Formula; Space group; Functional; Remark; Energy of mixing from RbBrF and RbIF in the I4/mmm structure [meV/atom]
Rb4I3BrF4; Amm2; AM05; doubtful: it includes the strain energy of another functional's geometry; -5.514
Br3 F4 I1 Rb4; No. 38; rSCAN; doubtful: it includes the strain energy of another functional's geometry; -4.861